First-principles data

| crystal | space group | case | theory | result |
|---|---|---|---|---|
| LiCuS | F-43m, no. 216 | pressurized to 8 GPa | DFT-PBEsol | lattice parameter a 5.329 Å; theoretical density 4.501 g/cc; mean nearest-neighbour distance 2.308 Å; minimum first-shell distance around Cu 2.308 Å; longest Cu–neighbour distance in the first coordination sphere 2.308 Å; change in cell volume -8.200 % |
| Ni4Ta2O9 | P-3c1 | - | PBE+U | lattice parameter a 5.151 Å; cell parameter along the c axis 14.20 Å |
| ZrNbN2 | P4/mmm, no. 123 | biaxial ε∥ = -1.2%, (110) plane | DFT-PBE | lattice parameter a 3.175 Å; cell parameter along the c axis 4.461 Å; theoretical density 7.836 g/cc; mean nearest-neighbour distance 2.224 Å; minimum first-shell distance around N 2.224 Å; longest N–neighbour distance in the first coordination sphere 2.265 Å |
| TiGeSi | Fdd2 | +0.8% biaxial strain in the (001) plane | DFT-PBEsol | lattice parameter a 4.922 Å; lattice constant b 8.699 Å; cell parameter along the c axis 8.339 Å; theoretical density 5.528 g/cc; mean nearest-neighbour distance 2.591 Å; minimum first-shell distance around Ge 2.592 Å |